Computed values

gamma-indium monoselenide, Pdᵢ center; r²SCAN+rVV10 (remark: the spin is unsure; a lower state may be missing); number of unpaired electrons in the +1 charge state: 1; number of unpaired electrons in the 0 charge state: 0.0; Pd local moment for q = +1 (PAW sphere): 0.16 μB
cubic MgZn₇Se₈ (F-43m), Auᵢ center, ordered phase of the alloy; r²SCAN (remark: the spin is unsure; a lower state may be missing); number of unpaired electrons in the +1 charge state: 0.0; number of unpaired electrons in the 0 charge state: 1; number of unpaired electrons in the -1 charge state: 0.0; Au local moment for q = 0 (PAW sphere): 0.17 μB
luzonite Ga₃AlAs₄ (P-43m), Mo_Ga center, ordered phase of the alloy; r²SCAN (remark: the spin is unsure); number of unpaired electrons in the +1 charge state: 2; number of unpaired electrons in the -1 charge state: 0.0; Mo local moment for q = +1 (PAW sphere): 1.72 μB
cubic In₃AlAs₄ (P-43m), Ag_In center, ordered phase of the alloy; r²SCAN+rVV10 (remark: the spin is unsure); number of unpaired electrons in the -1 charge state: 1; number of unpaired electrons in the -2 charge state: 0.0; Ag local moment for q = -1 (PAW sphere): 0.13 μB
orthorhombic silicon carbodiimide nitride (Si₂CN₄) (Aea2), Ir_Si center; r²SCAN (remark: the spin is unsure); number of unpaired electrons in the +2 charge state: 1; number of unpaired electrons in the +1 charge state: 0.0; number of unpaired electrons in the 0 charge state: 1; number of unpaired electrons in the -1 charge state: 0.0; number of unpaired electrons in the -2 charge state: 1; number of unpaired electrons in the -3 charge state: 0.0
cubic Al₄Sb₃As (P-43m), Sn_Al center, ordered phase of the alloy; r²SCAN+rVV10; number of unpaired electrons in the +1 charge state: 0.0; number of unpaired electrons in the 0 charge state: 1
cubic GaAl₃P₄ (P-43m), Asᵢ center, ordered phase of the alloy; r²SCAN (remark: the spin is unsure; a lower state may be missing); number of unpaired electrons in the +1 charge state: 0.0; number of unpaired electrons in the -1 charge state: 0.0
molybdite (molybdenum trioxide), Cuᵢ center; r²SCAN+rVV10 (remark: the spin is unsure; a lower state may be missing); number of unpaired electrons in the +3 charge state: 0.0; number of unpaired electrons in the +2 charge state: 1; number of unpaired electrons in the +1 charge state: 0.0; number of unpaired electrons in the 0 charge state: 1; Cu local moment for q = +2 (PAW sphere): 0.62 μB; Cu local moment for q = 0 (PAW sphere): 0.05 μB
rhombohedral barium titanate (R3m), Au_Ti center; r²SCAN (remark: the spin is unsure); number of unpaired electrons in the +1 charge state: 0.0; number of unpaired electrons in the 0 charge state: 1; number of unpaired electrons in the -2 charge state: 1; number of unpaired electrons in the -3 charge state: 0.0; Au local moment for q = 0 (PAW sphere): 0.40 μB; Au local moment for q = -2 (PAW sphere): 0.52 μB
GaAlSb2 (P-4m2), Ni on Ga's site, an ordered alloy; r²SCAN+rVV10; number of unpaired electrons in the 0 charge state: 3; number of unpaired electrons in the -1 charge state: 2; number of unpaired electrons in the -2 charge state: 1; Ni local moment for q = 0 (PAW sphere): 1.10 μB; Ni local moment for q = -1 (PAW sphere): 1.00 μB; Ni local moment for q = -2 (PAW sphere): 0.63 μB
cubic InAl₃P₄ (P-43m), Fe_In center, ordered phase of the alloy; r²SCAN; number of unpaired electrons in the 0 charge state: 5; number of unpaired electrons in the -1 charge state: 4; Fe local moment for q = 0 (PAW sphere): 3.63 μB; Fe local moment for q = -1 (PAW sphere): 3.26 μB
rhombohedral Bi2Te3 (R-3m), interstitial Ru; r²SCAN+rVV10 (remark: the spin is unsure; a lower state may be missing); number of unpaired electrons in the +3 charge state: 1; number of unpaired electrons in the +2 charge state: 0.0; number of unpaired electrons in the +1 charge state: 1; number of unpaired electrons in the 0 charge state: 2; number of unpaired electrons in the -2 charge state: 0.0; Ru local moment for q = +3 (PAW sphere): 0.72 μB